Computed values

- PuRh3 in Pm-3m, (111) surface, 6.8 Å film: PET-OMat-S (machine-learned potential) surface energy 1.85 J/m²
- Rb2As3 in Fmmm, neutral As vacancy (site 2 of 2), 30-atom cell: DD-r2SCANH calculated gap between filled and empty levels 0.834 eV, net spin moment of the cell 1 μB, largest spin moment on one atom 0.174 μB
- Ca2AlF8 in C2/m, (100) surface, 13.1 Å film: WC density of states within about 0.2 eV of the Fermi level 1.019 states/eV per atom
- rhombohedral KO3I in R3m, (11-20) surface, 9.2 Å film: DFT (PBEsol) electron affinity 3.25 eV